DFT results

crystal, functional, remark, adatom-surface atom exchange rate per path at 25 °C [s⁻¹], adatom-surface atom exchange rate per path at 100 °C [s⁻¹], adatom-surface atom exchange rate per path at 250 °C [s⁻¹], adatom-surface atom exchange rate per path at 400 °C [s⁻¹]
single adatom of W on Cu(111) with one quarter of its top-layer sites taken by Mn, transition-state theory on RPBE with PBEsol's prefactor, "not checked against measurements; functionals disagree on its spin; the added element's arrangement is assumed; the prefactor is assumed, and may be tenfold off", 5.3e-07, 0.0028, 51, 12000